According to B3LYP-D4/C-PCM, the first intermediate in the aqueous cleavage of the Si-N bond of SiF2-NH in the ring SiF2NH(SiH2NH)2 (a cluster model of silicon nitride) by OH⁻ (3 further explicit waters, etchant at 1 mol/L, associative path; at this point: adduct) has an internuclear distance of the scissile Si–N bond to the leaving group of 1.742 Å, a d(Si–O) of the new bond of 1.687 Å and an entering group–reaction centre–leaving group bond angle of 123 deg.